Computed values

Crystal	Space group	Method	B$_{0}$ [GPa]	experimental value
Y4CdS2	Cmcm	r2SCAN+rVV10	76	-
Ti3Ni12Ga	P-6m2	DFT (r2SCAN)	212	-
Tl-2212 (Tl$_{2}$Ba$_{2}$CaCu$_{2}$O$_{8}$)	-	DFT (r2SCAN)	90	bulk modulus 120 GPa (adiabatic)
Nb$_{2}$B$_{3}$	Cmcm	DFT (r2SCAN)	288	-
Cu$_{2}$TiGa	Fm-3m	DFT (r2SCAN)	151	-
LaNi$_{3}$CuZn	P2/m	DFT (r2SCAN)	125	-
Ti$_{6}$GaC	R-3	DFT-PBEsol	128	-
Ta$_{2}$V$_{3}$C$_{4}$	C2/m	DFT (LDA)	286	-
K$_{2}$Fe$_{4}$O$_{7}$	P-31m	r2SCAN+U	126	-
NaTaO$_{3}$	R3c	DFT (r2SCAN)	141	-
Mo$_{2}$RuB$_{2}$	Pnnm	DFT (r2SCAN)	318	-
Ba$_{3}$PdAs$_{2}$	Pnma	r2SCAN+rVV10	37	-
Zr$_{3}$Cu$_{4}$Ge$_{4}$	Immm	DFT-PBEsol	147	-
Pt$_{2}$InTe$_{3}$	P-3m1	r2SCAN+rVV10	56	-
CsGaS$_{3}$	P2$_{1}$/c	r2SCAN+rVV10	16	-
Cs$_{2}$Rh$_{3}$S$_{6}$	C2/m	DFT (r2SCAN)	54	-